amorphous In-Zn-O with In:Zn = 1:5, metal with the most spin at an O vacancy holding one H (charge 0; with one electron trapped on metals)
functional: r²SCAN
remark: not checked against measurements; a learned potential made the glass; this method's Ga and In couplings were 30 to 70% too small in two measured radicals; the isotropic part lacks core polarization; such forms are almost never the stable ones; most sites may ionize in a larger cell; some sites aren't minima in HSE06; some sites have a separate and much higher structure than the next lower charge's
isotropic hyperfine coupling constant of ¹¹⁵In, mean over 6 sites where the atom is In: 3093 MHz
isotropic part of the ¹¹⁵In hyperfine tensor (lowest across 6 sites where the atom concerned is In): 1024 MHz
Fermi-contact term of the ¹¹⁵In hyperfine interaction (highest value among 6 sites where that atom is In): 6238 MHz
variation (1σ) of the isotropic hyperfine coupling constant of the ¹¹⁵In nucleus over 6 sites where that metal is In: 1834 MHz

InGaZnO4 in the amorphous state, In atom (neighbours O at 2.07, 2.12, 2.12 and 2.27 Å; H at 1.80 Å; nearest metal Zn at 2.99 Å; 1.8 Å from the defect) at an O vacancy holding one H (charge 0; as H on metal; the missing O was bonded to 3 In; nearest metals In at 2.0 Å, In at 2.2 Å, In at 2.3 Å, Zn at 3.1 Å and In at 3.1 Å)
functional: LAK on r2SCAN geometries
remark: not checked against measurements; a learned potential made the glass; the structure isn't a minimum in HSE06; it may ionize in a larger cell; the isotropic part lacks core polarization; this form is never the stable one in HSE06
¹¹⁵In isotropic hyperfine coupling constant: -138 MHz
¹¹⁵In A-tensor principal value (smallest by absolute value): -127 MHz
principal value of A(¹¹⁵In) with the second-largest magnitude: -143 MHz
¹¹⁵In HFCC (largest-magnitude principal component): -144 MHz

amorphous mixed oxide of indium, gallium and zinc in the atomic proportions 5:1:6, In atom (neighbours O at 2.13, 2.15, 2.15, 2.19 and 2.21 Å; nearest metal In at 3.29 Å; 5.07 Å from the defect) at an O vacancy holding one H (charge 0; as H on metal; the missing O was bonded to 1 In, 1 Ga and 1 Zn; nearest metals Ga at 2.0 Å, In at 2.1 Å, Zn at 2.5 Å, Zn at 3.3 Å and Zn at 3.7 Å)
functional: HSE06 on r2SCAN geometries
remark: not checked against measurements; a learned potential made the glass; it may ionize in a larger cell; this method's Ga and In couplings were 30 to 70% too small in two measured radicals; the isotropic part lacks core polarization; this form is never the stable one in HSE06
¹¹⁵In isotropic hyperfine coupling constant: 64.0 MHz
¹¹⁵In A-tensor principal value (smallest by absolute value): 62.4 MHz
principal value of A(¹¹⁵In) with the second-largest magnitude: 62.4 MHz
¹¹⁵In HFCC (largest-magnitude principal component): 67.1 MHz

amorphous mixed oxide of indium, gallium and zinc in the atomic proportions 1:3:6, In atom (neighbours O at 2.12, 2.17, 2.19 and 2.52 Å; nearest metal Zn at 3.09 Å; 2.81 Å from the defect) with the most spin in its sphere at an O vacancy holding one H (charge 0; as H on metal; the missing O was bonded to 1 In, 1 Ga and 2 Zn; nearest metals Ga at 1.9 Å, Zn at 2.0 Å, Zn at 2.3 Å, In at 2.8 Å and Ga at 3.6 Å)
functional: HSE06 on r2SCAN geometries
remark: not checked against measurements; a learned potential made the glass; it may ionize in a larger cell; this method's Ga and In couplings were 30 to 70% too small in two measured radicals; the isotropic part lacks core polarization; this form is never the stable one in HSE06
¹¹⁵In isotropic hyperfine coupling constant: 6263 MHz
¹¹⁵In A-tensor principal value (smallest by absolute value): 6194 MHz
principal value of A(¹¹⁵In) with the second-largest magnitude: 6198 MHz
¹¹⁵In HFCC (largest-magnitude principal component): 6395 MHz